DFT results

- ordered W0.75Mo0.25Se2 in P-6m2: r2SCAN (remark: doubtful) m_e* 0.59 mₑ
- ScSb3Se2Te4 in R3m: PBE+D3(BJ) m_e* 0.36 mₑ
- ZrSiC2 in P63mc: PBE m_e* 0.48 mₑ
- Al6PAs5 in Pm, -4.5% biaxial strain in the (001) plane, other dimensions held: PBE m_e* 0.29 mₑ
- Al2FeLaO6 in I-42m: PBEsol (remark: not the ground state) m_e* 1.97 mₑ
- WHfO5 in I4mm: PBEsol m_e* 0.44 mₑ
- Sc2In3B3N8 in Pm: r2SCAN m_e* 0.27 mₑ
- SnHfSr2O6 in P4/mmm: rVV10 m_e* 0.31 mₑ